{"compound": "a-In–Ga–Zn–O with cation ratio In:Ga:Zn = 2:1:1", "system": "O atom (bonded to 2 In and 2 Ga; to 1 In and 2 Ga without the defect; 2.59 Å from the defect) at an O vacancy with one H 2.3 Å away (charge -1; as H on metal; the missing O was bonded to 1 In and 2 Ga; the metals nearest to the vacant site are Ga at 1.7 Å, In at 1.7 Å, Ga at 2.2 Å, Zn at 3.2 Å and In at 3.2 Å)", "method": "r2SCAN meta-GGA", "remark": "such values missed their lab check; a learned potential made the glass; it may ionize in a larger cell; metals trap two of the electrons, and in HSE06 such forms are almost never as stable as charge +1; the sign means little, as η is near 1", "NQCC C_Q for ¹⁷O [MHz]": 2.87, "EFG tensor asymmetry": 0.96}
{"compound": "a-In–Ga–Zn–O with cation ratio In:Ga:Zn = 1:4:1", "system": "O atom (bonded to 1 In and 2 Ga; 3.44 Å from the defect) at interstitial H (charge -1; as H on metal; nearest metals Ga at 1.6 Å, Ga at 2.1 Å, In at 3.1 Å, Ga at 3.3 Å and Ga at 3.4 Å)", "method": "LAK on r²SCAN geometries", "remark": "such values missed their lab check; a learned potential made the glass; usually not the lowest form at this charge; includes a lasting rearrangement of the glass", "NQCC C_Q for ¹⁷O [MHz]": 4.81}
{"compound": "amorphous In-Ga-Zn oxide (In:Ga:Zn = 2:1:3)", "system": "O atom (bonded to 1 In, 1 Ga and 1 Zn; to 2 In, 1 Ga and 1 Zn without the defect; 3.67 Å from the defect) at an O vacancy (charge +2; the missing O was bonded to 3 In and 1 Zn; nearest metals Zn at 2.1 Å, In at 2.2 Å, In at 2.4 Å, In at 2.6 Å and In at 3.5 Å)", "method": "LAK on r²SCAN geometries", "remark": "such values missed their lab check; a learned potential made the glass; includes a lasting rearrangement of the glass", "NQCC C_Q for ¹⁷O [MHz]": 4.64}
{"compound": "a-In–Ga–Zn–O with cation ratio In:Ga:Zn = 10:1:1", "system": "O atom (bonded to 2 In and 1 Zn at 1.86 to 2.13 Å), pristine, quenched model 7", "method": "r2SCAN meta-GGA", "remark": "such values missed their lab check; a learned potential made the glass", "NQCC C_Q for ¹⁷O [MHz]": 3.43, "EFG tensor asymmetry": 0.59}